Computed values

A (110) thin film of W (wolfram) (about 11 Å thick) was studied in PBEsol, where its work function equals 4.9 eV.
Within PBE, a (010) thin film of Co1 Fe1 (about 10 Å thick ({110} on the underlying cubic axes)) is found to have a density of states within about 0.2 eV of the Fermi level of 0.879 states/eV per atom, a spin polarisation near the Fermi level of -66.40 % and a largest spin moment on one atom of 2.876 μB.
A neutral O interstitial in Hf3ZrO8 in Pmm2 (24-atom cell, from the pure elements) was studied in MACE-MPA-0 (machine-learned potential), where its formation energy equals 2.1 eV.
Within r2SCAN, ordered Mg0.5Cd0.5O in P-4m2 (remark: doubtful: it includes the strain energy of another functional's geometry) is found to have an energy of mixing from CdO and MgO in the F-43m structure of 6.613 meV/atom.
gamma-InSe in R3m was studied in HSE06, where its theoretical band gap equals 1.0 eV. Experimentally, it has a band gap of 1.25 eV (γ, single crystal, 298 K, PL peak energy, exfoliated multilayer flake about 20 nm thick, photoluminescence).
Within PBE, Ni1 Pt1 Ru2 (0 1 0) in Cm (5.3 Å film) (remark: doubtful: it includes the strain energy of another functional's geometry) is found to have a surface energy of 2.6 J/m².
Within SevenNet-0 (machine-learned potential), an isolated sheet of Cl7 F1 Y8 (remark: doubtful: the cell and its end members may not have kept one structure) is found to have an energy of mixing from YCl and YF as such sheets of -0.664 meV/atom.
An isolated sheet of Cr1 Ge1 Te3 was studied in PBEsol, where its electron affinity equals 4.7 eV.
Within r2SCAN, zircon-type lanthanum orthovanadate (1 1 0) (7.9 Å film) is found to have an electron affinity of 4.1 eV.
Within PBE, chalcopyrite zinc germanium diarsenide is found to have a lattice constant a of 5.751 Å and a lattice constant c of 11.36 Å. Experiment gives ZnGeAs2 (I-42d) a = 5.672, c = 11.153 Å (chalcopyrite, 298 K).
Within r2SCAN+D3(BJ)-ATM, a neutral Mg-on-Zn antisite defect (site 1 of 4) in ordered Mg0.375Zn0.625O in Cm (32-atom cell, from the pure elements) (remark: doubtful: it includes the strain energy of another functional's geometry) is found to have a formation energy of -2.5 eV.
Within r2SCAN+D3(BJ), an isolated sheet of InTe (indium(II) telluride) in R3m (2 layers) is found to have an electron affinity of 3.9 eV.